Computed values

compound; system; method; mean Bader charge on Hf atoms [e]; mean Bader charge on O atoms [e]; mean Bader charge on N atoms [e]
vacancy-compensated N-doped HfO2 in the antipolar Pbca phase (anion sites 3.12% N, O sites 1.56% vacant); coherent with the polar phase's (001) plane at 0% biaxial strain, in its own energetically preferred orientation, Hf32O61N2 simulation cell; r2SCAN+rVV10; 2.72; -1.37; -1.73